First-principles data

| formula | case | functional | remark | apparent activation energy relative to the separated reactants [eV] |
|---|---|---|---|---|
| methylated amorphous SiO2 with 2.8 Si-CH3/nm² and 1.4 OH/nm² (model of SiOCH) | reaction ethanedithiol → C2H5S2* + H* (by S-H scission, opening one of the surface's Si-O bonds; ethanedithiol = 1,2-ethanedithiol), 1.45 nm² cell | ωB97M-V//r²SCAN+rVV10 with a CCSD(T) cluster correction | r2SCAN+rVV10 missed its lab check on barriers; one patch of a glass that a learned potential made; the slab may have a lower form | 0.87 |